PET-OMat-S (machine-learned potential) gives ErSc (#187) a lowest zone-centre optic mode frequency (negative when imaginary) of 101.3 1/cm. PBEsol predicts that ordered In0.5Al0.5N (#156) (biaxially strained by +0.5% in the (0001) plane) has a lowest zone-centre optic mode frequency (negative when imaginary) of 143.8 1/cm. PBEsol predicts that AlLuP2 (#156) (lattice fixed to that of ScAlP2) has a lowest zone-centre optic mode frequency (negative when imaginary) of 34.71 1/cm. MACE-MPA-0 (machine-learned potential) gives LaPt2Rh2Sm (#44) a lowest zone-centre optic mode frequency (negative when imaginary) of 61.45 1/cm. PET-OMat-S (machine-learned potential) predicts that Al8CoCu2Ni5 (#65) has a lowest zone-centre optic mode frequency (negative when imaginary) of 67.58 1/cm. PET-MAD-S 1.6 (machine-learned potential) gives ordered PbSe0.5Te0.5 (#166) (at a pressure of 1 GPa) a lowest zone-centre optic mode frequency (negative when imaginary) of 45.33 1/cm. PBEsol+D3(BJ) predicts that ClHNa2 (#166) (biaxially strained by +1% in the (10-10) plane) has a lowest zone-centre optic mode frequency (negative when imaginary) of 145.6 1/cm. PET-OMAD-S+D3(BJ) (machine-learned potential) gives AgAlSSe (R3m) (-1.5% biaxial strain in the (0001) plane) a lowest zone-centre optic mode frequency (negative when imaginary) of 38.49 1/cm. LDA predicts that ordered Ga0.25Al0.75N (#215) has a lowest zone-centre optic mode frequency (negative when imaginary) of 245.7 1/cm. PBE gives ordered CdS0.5Se0.5 (#115) (uniaxial [100] strain of -2%) a lowest zone-centre optic mode frequency (negative when imaginary) of 45.97 1/cm. SevenNet-0+D3(BJ) (machine-learned potential) gives ordered Sn0.5Ge0.25Si0.25O2 (#6) a lowest zone-centre optic mode frequency (negative when imaginary) of 115.1 1/cm. PET-OMAD-S (machine-learned potential) gives IrSi2 (#225) (uniaxial [001] strain of -2.4%) a lowest zone-centre optic mode frequency (negative when imaginary) of 261.4 1/cm. PET-MAD-S 1.6 (machine-learned potential) gives defect chalcopyrite mercury indium selenide a lowest zone-centre optic mode frequency (negative when imaginary) of 41.18 1/cm. PBEsol gives Ga2InP3 (#156) a lowest zone-centre optic mode frequency (negative when imaginary) of 54.15 1/cm. PBE predicts that Cd3Hg2S3Se2 (R3m) (-1.5% biaxial strain in the (0001) plane, other dimensions held) has a lowest zone-centre optic mode frequency (negative when imaginary) of 17.38 1/cm. MACE-MPA-0 (machine-learned potential) predicts that O9Ta2Te2 (#43) has a lowest zone-centre optic mode frequency (negative when imaginary) of -27.03 1/cm.